{"compound": "amorphous InGaZnO4 generated with a cooling rate of 270 K/ps", "system": "O atom (bonded to 1 In, 1 Ga and 1 Zn; to 2 In, 1 Ga and 1 Zn without the defect; 1.81 Å from the defect) at interstitial H (charge -1; as a hydroxyl; nearest metals Ga at 2.4 Å, In at 2.5 Å, Zn at 2.5 Å, In at 2.8 Å and In at 2.8 Å)", "method": "DFT-r2SCAN", "remark": "such values missed their lab check; a learned potential made the glass; metals trap two of the electrons, and in HSE06 such forms are almost never as stable as charge +1; includes a lasting rearrangement of the glass", "¹⁷O QCC (C_Q) [MHz]": 4.21, "EFG asymmetry parameter η": 0.74}